Crystal & Space group & System & Functional & Remark & Result \\
\hline
NbGeCSi & #156 & - & rev-vdW-DF2 & - & electronic DOS in a window of about ±0.2 eV centered on the Fermi energy 0.345 states/eV per atom; Fermi-surface average of v$_{F}$ 5.879 10⁵ m/s \\
potassium bromide & #225 & cell parameters taken from KCl & r2SCAN & - & m$_{h}$* (harmonic average over directions) 1.146 m_e \\
W$_{2}$MoO$_{9}$ & #164 & - & r2SCAN & doubtful & average electron effective mass 0.25 m_e \\
Mo$_{2}$VS$_{4}$Se$_{2}$ & - & 2D sheet & r2SCAN & - & electronic DOS in a window of about ±0.2 eV centered on the Fermi energy 0.451 states/eV per atom \\
Lu$_{2}$InGaO$_{6}$ & #187 & - & PBE & - & cell volume per atom 13.1 Å³ per atom \\
Hf$_{2}$ZrTiO$_{8}$ & #8 & +3% strain along [001], no Poisson relaxation & PBE & - & average electron effective mass 1.11 m_e \\
Ta$_{3}$Nb$_{3}$Ge$_{2}$ & #155 & +0.75% [0001] uniaxial strain & PBE & - & electronic DOS in a window of about ±0.2 eV centered on the Fermi energy 1.213 states/eV per atom \\
Nb2CS MAX phase & P63/mmc & - & r2SCAN+rVV10 & doubtful: it includes the strain energy of another functional's geometry & E$_{f}$ -1.01 eV atom⁻¹ \\
cubic rubidium cadmium trichloride & - & cell parameters taken from CsCdCl$_{3}$ & PBEsol+D3 & - & Poisson's ratio (Hill) 0.296; aggregate compressional wave velocity V$_{P}$ 4.094 km s⁻¹; aggregate shear-wave velocity V$_{S}$ 2.204 km s⁻¹; elastic Debye temperature θ$_{D}$ 241.1 K \\
Zn$_{2}$GeSiN$_{4}$ & #7 & -1% [001] uniaxial strain & SevenNet-0 (machine-learned potential) & - & strain energy per atom 0.866 meV per atom; uniaxial stress σ (positive in tension) -2.434 GPa \\
Ba2LaNbO6 & C2/m & +3% uniaxial strain along [001], other dimensions held & PBE & - & strain energy per atom 8.911 meV per atom; uniaxial stress σ (positive in tension) 5.745 GPa \\
GaGe$_{2}$InTe$_{5}$ & #156 & - & rev-vdW-DF2 & - & mass density 6.324 g cm⁻³; mean distance to the closest neighbouring atom 2.889 Å; cell length a 4.201 Å; lattice constant c 16.63 Å; mean bond length between the Ga site and its 6 nearest neighbours 2.951 Å \\